Computed values

Formula, Symmetry, System, Theory, Remark, Result
gaseous Ni(EtCp)H, -, name: (ethylcyclopentadienyl)hydridonickel, CCSD(T)//ωB97X-D3(BJ), not checked against measurements, ionization energy without geometry relaxation 8.05 eV; electron affinity (adiabatic) 1.28 eV; vertical detachment energy of the anion 1.72 eV
Ir(111) (clean), -, "band of the rock of CH2 bonded to C and Ir (mixed with the skeletal bend at C bonded to three C and Ru; twist of CH2 bonded to C and Ir; one mode per cell) at the reacting site after the step Ru(EtCp)2 → C14H17Ru* + H* (Ru(EtCp)2 dissociates at a C-H bond of an ethyl's CH3), 1.0 nm² surface cell", r2SCAN+rVV10, such values missed their lab check in r2SCAN+rVV10; the product may have lower forms, harmonic vibrational wavenumber ν̃ 766 cm⁻¹
Co, P63/mmc, "in biaxial tension in (0001), equal strains in the plane, free along its normal", GGA-PBEsol, -, through-thickness strain at 0.8% equibiaxial strain -0.4 %; through-thickness strain at 2% equibiaxial strain -1.1 %; through-thickness strain at 4% equibiaxial strain -2.2 %; through-thickness strain at 6% equibiaxial strain -3.3 %; through-thickness strain at 8% equibiaxial strain -4.6 %; through-thickness strain at 10% equibiaxial strain -6.1 %
gas-phase ion-pair formation e⁻ + YCl2(NEt2) → YCl(NEt2)⁺ (rearranged) + Cl⁻ + e⁻, -, -, ωB97M-V//ωB97X-D3(BJ), not checked against measurements, minimum energy thermochemically required for the reaction at 0 K 7.31 eV
saturated AlN(10-10) with one Al–NH2 bond per topmost Al and one N–H bond per topmost N, -, "band of the bend of NH bonded to three Al (the 4th highest in wavenumber of 4 such; 2 modes per cell) at the reacting site before the step N-H* + N-Hf(NH2)3* → (N)2Hf(NH2)2* + NH3 (earlier: HfCl4 binds at N-H and loses Cl as HCl, then NH3 replaces the grafted group's Cl with NH2, releasing HCl (three times)), 0.9 nm² surface cell", GGA-PBEsol, "not checked against measurements; another conformer than in r2SCAN+rVV10; rough, from few k-points", IR band intensity per simulation cell (sum over both field directions parallel to the surface) 320 km/mol
HfZrO4, Pc, "Mg on Hf's site next to W on Hf's site, an ordered alloy, in its lowest form at each charge", DD-r2SCAN, not checked against measurements, "relaxation volume in charge state -2 with the Fermi level at the valence band maximum -0.2 Å^3; relaxation volume (charge state -2, electron reservoir at the CBM) -4.5 Å^3"
product-side complex in the gas-phase protolytic ligand exchange TaH3(CH3O)2 + H2 → TaH4(CH3O) + CH3OH, -, singlet state, ωB97X-D3(BJ), -, ΔS with respect to the free reactants at 298 K and 1 bar -114.4 J/(mol K); q_Hirshfeld (first reactant fragment) -0.02 e
"lanthanum and tantalum co-doped ZrO2, antipolar orthorhombic phase (Pbca), at 6.25% and 6.25% of cation sites, respectively", -, "on a (001) polar-phase template at +2% epitaxial strain, in its own energetically favored orientation, one Zr28La2Ta2O64 quasirandom configuration", r2SCAN+rVV10, -, average Bader charge per La atom 2.16 e; average Bader charge per Zr atom 2.69 e; average Bader charge per Ta atom 3.03 e; average Bader charge per O atom -1.34 e